First-principles data

Task: estimate the r²SCAN+U result for the cobalt plutonium fluoride CoPuF6 [R-3, No. 148].
Answer: opposite-spin valence band edge below the VBM 0.98 eV and conduction band edge splitting ΔE_c between spin channels 0.96 eV

Task: estimate the r²SCAN+U result for RbWF6 [P-1].
Answer: opposite-spin valence band edge below the VBM 3.78 eV and conduction band edge splitting ΔE_c between spin channels 0.48 eV

Task: estimate the r²SCAN+U result for Cu3(PO4)2 [P2_1/c, No. 14].
Answer: opposite-spin valence band edge below the VBM 0.05 eV and conduction band edge splitting ΔE_c between spin channels 0.24 eV

Task: estimate the r²SCAN+U result for NiCr3(SO4)6 [R3, No. 146].
Answer: opposite-spin valence band edge below the VBM 0.29 eV and conduction band edge splitting ΔE_c between spin channels 2.99 eV

Q: What does r²SCAN+U give for the sodium manganese vanadium oxide Na6Mn2V4O15 [P2/c, No. 13]?
A: The opposite-spin valence band edge below the VBM is 1.52 eV and the conduction band edge splitting ΔE_c between spin channels is 0.07 eV.

Task: estimate the r²SCAN+U result for the sodium tungsten fluoride NaWF6 [C2/m, No. 12].
Answer: opposite-spin valence band edge below the VBM 3.83 eV and conduction band edge splitting ΔE_c between spin channels 0.48 eV

Task: estimate the r²SCAN+U result for CuHgPuO5 [C2/c].
Answer: opposite-spin valence band edge below the VBM 0.68 eV and conduction band edge splitting ΔE_c between spin channels 0.93 eV

Task: estimate the r²SCAN+U result for CoFe(PO4)2 [P1].
Answer: opposite-spin valence band edge below the VBM 0.01 eV and conduction band edge splitting ΔE_c between spin channels 0.16 eV